CaLa2Se3 [P-3m1] by DFT-r2SCAN -> atomic volume 27.8 Å^3/atom